[r2SCAN] marcasite-type ruthenium dinitride, (101) facet, N termination above Ru: vacuum work function = 3.9 eV
[r2SCAN] CuPdTa3 in I4mm, (101) facet, Ta termination above Pd: vacuum work function = 3.8 eV
[r2SCAN] C15 LuRh2 in Fd-3m, (100) surface, ending in half a plane of Lu over 2 Rh: vacuum work function = 3.8 eV
[r2SCAN] L10 CoPt, (100) facet, a half-occupied layer of Co termination above Pt: vacuum work function = 4.7 eV
[r2SCAN] Pd5SSc in P4/mmm, (100) facet, Pd3S termination above ScPd2: vacuum work function = 4.7 eV
[r2SCAN] In3Pu in Pm-3m, (110) facet, a half-occupied layer of PuIn termination above 2 In: vacuum work function = 3.4 eV
[r2SCAN] Sb3Sn3Y10 in P-62m, (0001) facet, Y3Sb3 termination above 2 Y: vacuum work function = 3.4 eV
[r2SCAN] LaScPt2Si2 in P-3m1, (10-10) surface, ending in half a plane of LaSc over PtSi: vacuum work function = 2.4 eV
[r2SCAN] Al3CuY8 in P6_3mc, (0001) facet, Y termination above 3 Y: vacuum work function = 2.7 eV
[r2SCAN] Bi6O12V in R-3, (01-12) facet, O termination above Bi and O: vacuum work function = 4.9 eV
[r2SCAN] Si4Ti3Y2 in P2_1/c, (001) facet, Ti termination above Y: vacuum work function = 3.2 eV
[r2SCAN] PtRhSi2Y in P4/nmm, (001) facet, Pt termination above 2 Si: vacuum work function = 4.9 eV